- beta-Ti4Bi2O11, neutral point defect V(Bi), simulation box of 34 atoms: r²SCAN total magnetization of the cell 1 Bohr magnetons, maximum local spin moment 0.593 Bohr magnetons
- MoWSeTe3 (space group Cm), neutral point defect V(Te) (site 6 of 6), simulation box of 24 atoms: rev-vdW-DF2 (remark: doubtful) total magnetization of the cell 0.170 Bohr magnetons, maximum local spin moment 0.059 Bohr magnetons
- copper scandium gallium oxide (Cu2ScGaO4) (space group P-3m1), neutral point defect V(Ga), simulation box of 32 atoms: r²SCAN total magnetization of the cell 3 Bohr magnetons, maximum local spin moment 0.234 Bohr magnetons
- Na3As-type Rb3Sb, point defect Sn(Sb), 1 in every 6 substituted: HSE (remark: doubtful) total magnetization of the cell 1 Bohr magnetons
- half-Heusler NiScSb, neutral point defect Ni(Sc), simulation box of 24 atoms: GGA-PBEsol (remark: doubtful: the moment doesn't fit the electron count, so bands are partly filled on this k-mesh) total magnetization of the cell 0.706 Bohr magnetons, maximum local spin moment 0.440 Bohr magnetons
- 2H-WSe2, neutral point defect V(W), simulation box of 24 atoms: optB88-vdW (remark: doubtful: the moment doesn't fit the electron count, so bands are partly filled on this k-mesh) total magnetization of the cell 0.747 Bohr magnetons, maximum local spin moment 0.105 Bohr magnetons
- β-Si3N4, point defect C(N) (site 1 of 2), 1 in every 24 substituted: r2SCAN+D3(BJ) total magnetization of the cell 1 Bohr magnetons, maximum local spin moment 0.402 Bohr magnetons
- Si7Ge (space group Cm), point defect In(Ge), 1 in every 4 substituted: GGA-PBEsol (remark: doubtful) total magnetization of the cell 0.073 Bohr magnetons, maximum local spin moment 0.013 Bohr magnetons
- cesium rhenium chloride (Cs2ReCl6) (space group Fm-3m), neutral point defect V(Cs), simulation box of 36 atoms: r²SCAN total magnetization of the cell 11 Bohr magnetons, maximum local spin moment 2.282 Bohr magnetons
- chromium iron oxide (Cr3FeO6) (space group R3), neutral point defect Fe(i), simulation box of 40 atoms: GGA-PBE total magnetization of the cell 5.995 Bohr magnetons, maximum local spin moment 3.580 Bohr magnetons
- magnesium oxide (MgO) (space group Fm-3m), neutral point defect F(i), simulation box of 54 atoms: AM05 total magnetization of the cell 1 Bohr magnetons, maximum local spin moment 0.598 Bohr magnetons
- CrKRbCsF6 (space group F-43m), neutral point defect Cs(Rb), simulation box of 40 atoms: GGA-PBE total magnetization of the cell 12 Bohr magnetons, maximum local spin moment 3.006 Bohr magnetons
- ScPO4 (space group I-4), Pb substituting for Sc, 1 in 4: GGA-PBEsol total magnetization of the cell 1 Bohr magnetons, maximum local spin moment 0.160 Bohr magnetons
- Zn2STe (space group P3m1), Bi substituting for Te (site 2 of 2), 1 in 8: GGA-PBEsol (remark: doubtful: the moment doesn't fit the electron count, so bands are partly filled on this k-mesh) total magnetization of the cell 0.558 Bohr magnetons, maximum local spin moment 0.144 Bohr magnetons
- CdBe3SSe3 (space group R3m), I substituting for S, 1 in 4: r²SCAN (remark: doubtful) total magnetization of the cell 0.199 Bohr magnetons, maximum local spin moment 0.007 Bohr magnetons
- Ta-Nb-Mn compound TaNbMn4 (space group F-43m), neutral point defect V(Nb), simulation box of 24 atoms: GGA-PBEsol (remark: doubtful) total magnetization of the cell 0.008 Bohr magnetons
- cesium strontium vanadium oxide (Cs2SrV4O12) (space group P4/mmm), neutral point defect v(V), simulation box of 38 atoms: LAK total magnetization of the cell 3 Bohr magnetons, maximum local spin moment 0.827 Bohr magnetons
- HfSSe (space group P3m1), point defect Ta(Hf), 1 in every 9 substituted: LDA (remark: doubtful) total magnetization of the cell 0.000 Bohr magnetons, maximum local spin moment 0.000 Bohr magnetons
- MgSiO3 (space group R32), neutral point defect Mg(Si), simulation box of 40 atoms: r²SCAN total magnetization of the cell 2 Bohr magnetons, maximum local spin moment 0.297 Bohr magnetons
- hafnium zirconium tin oxide (Hf2ZrSnO8) (space group Pmmm), neutral point defect V(O) (next to 2 Hf and 1 Zr), simulation box of 24 atoms: vdW-DF (remark: doubtful) total magnetization of the cell 0.220 Bohr magnetons, maximum local spin moment 0.060 Bohr magnetons
- Ge5Si9 (space group Imm2), point defect P(Si) (site 5 of 9), 5.56% P doping: GGA-PBEsol (remark: doubtful) total magnetization of the cell 0.071 Bohr magnetons, maximum local spin moment 0.005 Bohr magnetons
- NaBH4 (space group P42/nmc), neutral Na vacancy, 24-atom cell: GGA-PBEsol total magnetization of the cell 1 Bohr magnetons, maximum local spin moment 0.061 Bohr magnetons
- Ge5Si (space group Cm), neutral point defect V(Ge) (next to 2 Ge and 2 Si), simulation box of 30 atoms: GGA-PBE (remark: doubtful) total magnetization of the cell 0.370 Bohr magnetons, maximum local spin moment 0.056 Bohr magnetons
- MnSe2O6 (space group P2_1/c), point defect Sb(Se), 25% Sb doping: r²SCAN (remark: doubtful) total magnetization of the cell 4.999 Bohr magnetons